Simulation summary

| formula | method | Ev(film) - Ev(substrate) [eV] | Ec(film) - Ec(substrate) [eV] |
|---|---|---|---|
| hexagonal SrIn2P2(0001)/trigonal Rb2PtC2(11-20) heterointerface | r2SCAN+rVV10 with HSE06 band edges | 0.88 | 0.39 |
| tetragonal AlGaAs2(100) [zincblende (110)]/tetragonal HgI2(001) heterointerface | r2SCAN+rVV10 with HSE06 band edges | 0.62 | 0.60 |
| pyrochlore La2Zr2O7(110)/cubic BaZrO3(110) heterointerface | r2SCAN+rVV10 with HSE06 band edges | 0.02 | 0.89 |
| tetragonal CuAlS2(110)/cubic Y2O3(110) heterointerface | r2SCAN+rVV10 with HSE06 band edges | 2.89 | 0.34 |